Calculated properties

Formula; Symmetry; System; Method; Remark; top zone-centre optical mode [cm⁻¹]
Lu₂PdAg; #123; on the lattice of Sc2PdAg; HSE06; without LO-TO splitting; 150
Ir₅Al₄Ge; #123; +2% uniaxial strain along [110], other dimensions held; r2SCAN; "doubtful: the k-mesh, or the interpolation on it, may be too coarse; without LO-TO splitting"; 427
NaBiS₂; #166; on the lattice of NaBiSe2; r2SCAN; without LO-TO splitting; 231
MgSc2CAs; P4/mmm; -; HSE06; without LO-TO splitting; 689
C4F12P2; P-1; at 0.5 GPa; r2SCAN+D3(BJ); without LO-TO splitting; 1188
GdCuO₂; #194; at 3 GPa; PBEsol; without LO-TO splitting; 741
K₂PbSTe; #11; -; r2SCAN; without LO-TO splitting; 290
CsErS₂; #166; -; PET-OMat-S (machine-learned potential); without LO-TO splitting; 266
MgYCuP₂; #156; -; r2SCAN; without LO-TO splitting; 375
CdTaN₂; #123; -; PET-OMat-S (machine-learned potential); without LO-TO splitting; 570
Zr₂Pt₂GaSb; #122; at 2 GPa; PET-MAD-S 1.6 (machine-learned potential); without LO-TO splitting; 230
Mg₂In₂Se₃Te₂; #164; -; rev-vdW-DF2; without LO-TO splitting; 268
Hg₄LaCd; #123; on the lattice of Mg4LaCd; PBEsol; without LO-TO splitting; 107
Pt₂CuLi; #225; -; HSEsol; without LO-TO splitting; 445
Mg₂CdHgTe₄; #156; -1% biaxial strain in the (0001) plane; r2SCAN; without LO-TO splitting; 271
LaCu4In; F-43m; -; r2SCAN; without LO-TO splitting; 214
InGaS2Se; Cmc21; -; LDA; without LO-TO splitting; 384
In₃Ga₂AlP₆; #156; -; PBEsol; without LO-TO splitting; 438
Ta₃Nb₅Pt₂; #38; +3.6% shear strain between [010] and [100]; r2SCAN; without LO-TO splitting; 238
NiAg₅; #65; -; EAM (force field); without LO-TO splitting; 186
LiVSe₃; #8; -; r2SCAN+D3(BJ)-ATM; without LO-TO splitting; 422
Nb₄S₃Se₅; #156; +2.4% uniaxial strain along [1-100]; rVV10; without LO-TO splitting; 340
SrCu2SiS3Se; P1; +1.6% biaxial strain in the (001) plane, other dimensions held; r2SCAN; without LO-TO splitting; 500
Mg4Se3Te; Cm; -0.5% uniaxial strain along [010]; PBEsol; without LO-TO splitting; 305